Calculated properties

LDA+SOC gives tetragonal BaYPt2 (space group P4/mmm) (constrained to the CaYPt2 lattice) a density of states within about 0.2 eV of the Fermi level of 0.394 states/eV per atom and a mean Fermi velocity of 6.124 10⁵ m/s.
GGA-PBEsol gives tetragonal CaRh2GaGe (space group I4mm) a density of states within about 0.2 eV of the Fermi level of 0.412 states/eV per atom, a shear modulus (Hill average) of 50.31 GPa, a Young's modulus (Hill average) of 131.0 GPa, an elastic constant C11 of 169.3 GPa, an elastic constant C12 of 85.04 GPa and an elastic constant C13 of 79.68 GPa.
r²SCAN predicts that V2AlC MAX phase (space group P63/mmc) (-0.5% biaxial strain in the (10-10) plane) has a density of states within about 0.2 eV of the Fermi level of 0.538 states/eV per atom, an energy relative to the unstrained cell of 0.717 meV/atom and a mean in-plane stress, positive in tension of -2.036 GPa.
r2SCAN+SOC predicts that CaLaIrIn (space group Amm2) has a density of states within about 0.2 eV of the Fermi level of 0.583 states/eV per atom and a mean Fermi velocity of 3.641 10⁵ m/s.
r2SCAN+rVV10 predicts that Al4AsS3 (space group I4/mmm) (+2.4% uniaxial strain along [001]) has a density of states within about 0.2 eV of the Fermi level of 0.312 states/eV per atom, an energy relative to the unstrained cell of 3.333 meV/atom and a uniaxial stress, positive in tension of 2.478 GPa.
r²SCAN predicts that tetragonal ZrV (space group P4/nmm) has a density of states within about 0.2 eV of the Fermi level of 1.008 states/eV per atom, a mean Fermi velocity of 2.930 10⁵ m/s, a Drude plasma energy (mean over directions) of 4.022 eV, a Drude plasma energy (in the basal plane) of 4.481 eV, a Drude plasma energy (along c) of 2.894 eV and a resistivity times mean free path, ρλ (mean over directions) of 11.28 10⁻¹⁶ Ω m².
GGA-PBEsol predicts that orthorhombic RhCu5 (space group Cmmm) (+3.6% [100]/[001] shear strain) has a density of states within about 0.2 eV of the Fermi level of 0.482 states/eV per atom, an energy relative to the unstrained cell of 4.443 meV/atom and a shear stress of 3.292 GPa.
r²SCAN predicts that rhombohedral BaAlCu2 (space group R3m) has a density of states within about 0.2 eV of the Fermi level of 0.646 states/eV per atom, a mean Fermi velocity of 4.737 10⁵ m/s, a Drude plasma energy (mean over directions) of 4.928 eV, a Drude plasma energy (in the basal plane) of 5.810 eV, a Drude plasma energy (along c) of 2.314 eV and a resistivity times mean free path, ρλ (mean over directions) of 13.77 10⁻¹⁶ Ω m².
GGA-PBEsol gives Zr6BSi2 (space group P-62m) a density of states within about 0.2 eV of the Fermi level of 0.848 states/eV per atom, a shear modulus (Hill average) of 73.00 GPa, a Young's modulus (Hill average) of 185.7 GPa, an elastic constant C11 of 229.3 GPa, an elastic constant C12 of 92.57 GPa and an elastic constant C13 of 89.65 GPa.
vdW-DF3-opt1 predicts that hexagonal Sc2SbBi (space group P63/mmc) (external pressure of 1 GPa) has a density of states within about 0.2 eV of the Fermi level of 0.231 states/eV per atom.
optB88-vdW predicts that tetragonal LaRu2Si2N (space group I4/mmm) (-3% uniaxial strain parallel to [110]) has a density of states within about 0.2 eV of the Fermi level of 0.320 states/eV per atom, an energy relative to the unstrained cell of 8.792 meV/atom and a uniaxial stress, positive in tension of -5.816 GPa.
r2SCAN+SOC gives hexagonal scandium monotelluride (space group P63/mmc) a density of states within about 0.2 eV of the Fermi level of 0.596 states/eV per atom.
r2SCAN+SOC gives tetragonal ordered LuW0.5Mo0.5 (space group P4mm) (constrained to the Sc2WMo lattice) a density of states within about 0.2 eV of the Fermi level of 0.700 states/eV per atom and a mean Fermi velocity of 3.793 10⁵ m/s.
r²SCAN predicts that cubic Li3Ga (space group Fm-3m) ((110) in-plane biaxial strain of -3.6%) has a density of states within about 0.2 eV of the Fermi level of 0.358 states/eV per atom, a mean Fermi velocity of 8.752 10⁵ m/s, an energy relative to the unstrained cell of 9.435 meV/atom and a mean in-plane stress, positive in tension of -2.928 GPa.
WC gives hexagonal Mn2Ge (space group P63/mmc) (+1% equibiaxial strain in (0001), other strain components zero) a density of states within about 0.2 eV of the Fermi level of 0.924 states/eV per atom, a spin polarisation near the Fermi level of -27.42 % and a largest spin moment on one atom of 2.685 μB.
r2SCAN+rVV10 gives tetragonal Ta3Ru (space group P4/mmm) a density of states within about 0.2 eV of the Fermi level of 0.371 states/eV per atom and a mean Fermi velocity of 6.246 10⁵ m/s.
GGA-PBEsol predicts that rhombohedral InB4NSb4 (space group R3m) has a density of states within about 0.2 eV of the Fermi level of 0.075 states/eV per atom.
r²SCAN gives WMoRuNi (space group Pmmm) a density of states within about 0.2 eV of the Fermi level of 0.554 states/eV per atom, a mean Fermi velocity of 5.226 10⁵ m/s, a Drude plasma energy (mean over directions) of 6.103 eV and a resistivity times mean free path, ρλ (mean over directions) of 8.260 10⁻¹⁶ Ω m².
HSE gives TiNbSi3C5 (space group P3m1) a density of states within about 0.2 eV of the Fermi level of 0.296 states/eV per atom.
vdW-DF3-opt1 gives cubic Pt7Te (space group Fm-3m) a density of states within about 0.2 eV of the Fermi level of 1.403 states/eV per atom, a shear modulus (Hill average) of 28.43 GPa, a Young's modulus (Hill average) of 81.98 GPa, an elastic constant C11 of 262.1 GPa, an elastic constant C12 of 221.8 GPa and an elastic constant C44 of 35.76 GPa.
LDA predicts that Zr2Si2TeSe (space group P4mm) (+2% biaxial strain in the (110) plane, other dimensions held) has a density of states within about 0.2 eV of the Fermi level of 0.187 states/eV per atom.
GGA-PBEsol gives tetragonal ditungsten boride (space group I4/mcm) (+4.5% uniaxial strain parallel to [100]) a density of states within about 0.2 eV of the Fermi level of 0.577 states/eV per atom, an energy relative to the unstrained cell of 30.11 meV/atom and a uniaxial stress, positive in tension of 16.92 GPa.
optB88-vdW gives Nb3Au2 (space group I4/mmm) a density of states within about 0.2 eV of the Fermi level of 0.714 states/eV per atom.
LDA predicts that tetragonal Nb2Ru (space group I4/mmm) has a density of states within about 0.2 eV of the Fermi level of 0.894 states/eV per atom, a mean Fermi velocity of 4.177 10⁵ m/s, a shear modulus (Hill average) of 63.57 GPa, a Young's modulus (Hill average) of 175.4 GPa, an elastic constant C11 of 314.5 GPa and an elastic constant C12 of 255.3 GPa.
MS-PBEl predicts that VFeSb (space group P63/mmc) (+3% uniaxial strain along [1-100]) has a density of states within about 0.2 eV of the Fermi level of 0.667 states/eV per atom.
GGA-PBEsol predicts that tetragonal In2NAs (space group P-4m2) ((001) in-plane biaxial strain of -0.8%) has a density of states within about 0.2 eV of the Fermi level of 0.223 states/eV per atom, a mean Fermi velocity of 3.071 10⁵ m/s, an energy relative to the unstrained cell of 0.788 meV/atom and a mean in-plane stress, positive in tension of -0.705 GPa.
AM05 gives D022 niobium trialuminide a density of states within about 0.2 eV of the Fermi level of 0.164 states/eV per atom and a mean Fermi velocity of 2.926 10⁵ m/s.
SCAN+rVV10 gives VPd3 (space group Pm-3m) (+2.4% biaxial strain in the (111) plane) (remark: not the ground state) a density of states within about 0.2 eV of the Fermi level of 1.160 states/eV per atom, a mean Fermi velocity of 2.317 10⁵ m/s, a spin polarisation near the Fermi level of 78.88 %, a largest spin moment on one atom of 1.626 μB, an energy relative to the unstrained cell of 17.03 meV/atom and a mean in-plane stress, positive in tension of 8.002 GPa.
GGA-PBEsol predicts that hexagonal ZrPdGe (space group P-62m) has a density of states within about 0.2 eV of the Fermi level of 0.419 states/eV per atom, a shear modulus (Hill average) of 69.95 GPa, a Young's modulus (Hill average) of 183.8 GPa, an elastic constant C11 of 240.3 GPa, an elastic constant C12 of 114.2 GPa and an elastic constant C13 of 137.2 GPa.
HSEsol predicts that tetragonal CoPt8 (space group I4/mmm) (external pressure of 5 GPa) has a density of states within about 0.2 eV of the Fermi level of 0.611 states/eV per atom, a spin polarisation near the Fermi level of 3.06 % and a largest spin moment on one atom of 2.473 μB.
WC gives cubic TaNiCo4 (space group F-43m) a density of states within about 0.2 eV of the Fermi level of 1.755 states/eV per atom, a spin polarisation near the Fermi level of -65.97 % and a largest spin moment on one atom of 1.057 μB.
r²SCAN predicts that Zr3Sn (space group Cmcm) (on the lattice of Ti3Sn) has a density of states within about 0.2 eV of the Fermi level of 0.573 states/eV per atom.